Computed values

crystal, symmetry, case, functional, result
tetragonal Y2GaAl, P4/mmm, -, WC, density of states within about 0.2 eV of the Fermi level 0.408 states/eV per atom; mean Fermi velocity 4.912 10⁵ m/s
TaCo2Ga, Fm-3m, -1.2% biaxial strain in the (001) plane, hybrid DFT (HSE06), "density of states within about 0.2 eV of the Fermi level 0.178 states/eV per atom; spin polarisation near the Fermi level 43.73 %; largest spin moment on one atom 1.340 μB; energy relative to the unstrained cell 3.337 meV/atom; mean in-plane stress, positive in tension -3.502 GPa"